Simulation summary

Crystal; Space group; Case; Method; Result
trigonal Pd₂Si; P31m, No. 157; neutral antisite palladium on the silicon sublattice (site 2 of 2), 27-atom cell, Si-rich growth conditions; PBEsol; E_form 5.45 eV
monoclinic FeNi; C2, No. 5; (100)-oriented surface, 8.1 Å thick layer; r2SCAN; net magnetic moment μ 1.79 μB per atom
monoclinic Al₂AsGa₃P₄; Cm, No. 8; -; PBE; computed bandgap 1.50 eV
tetragonal Cl₃PY₂; P4/mmm, No. 123; -; PBEsol; volume per atom 26.1 Å^3/atom